DFT results

Formula & Symmetry & System & Functional & Remark & Result \\
\hline
C_i at the 52.2° Σ75 (3 $\bar{4}$ 0)/(2 $\bar{1}$1 10) asymmetric GB in NiAl (CsCl type) & - & stability rank 14 (of 108 sites, from the most stable down) by ML interatomic potential, 0.81 solute atoms per nm² of area & r²SCAN & may depend on the cell's size & minimum C-Al distance 1.98 Å; volume of the C solute's Voronoi cell 9.0 Å^3 \\
interstitial C at the asymmetric 31° grain boundary (-5 -3 4)/(-3 2 1) in θ-CuAl2 & - & site ranked 68 of 95 from the most stable by a learned potential, 0.91 solute atoms per nm² & r²SCAN & it moved off that site as it relaxed & minimum C-Al distance 1.96 Å; volume of the C solute's Voronoi cell 9.9 Å^3 \\
cubic rhodium aluminide & Pm$\bar{3}$m & C$_{\mathrm{i}}$, energetically preferred site, C with 2 Al and 4 Rh neighbors & r²SCAN & - & minimum C-Al distance 1.85 Å; minimum C-Rh distance 2.13 Å; C offset from the nearest ideal Al position 1.49 Å \\
AuAl2 & Fm-3m & C migration by the interstitial mechanism, at the highest saddle for diffusion in three dimensions, C next to 2 Al and 1 Au & r²SCAN & - & minimum C-Al distance 1.90 Å; minimum C-Au distance 2.13 Å; C offset from the nearest ideal Al position 1.59 Å; site-to-site distance d for the C jump 1.49 Å \\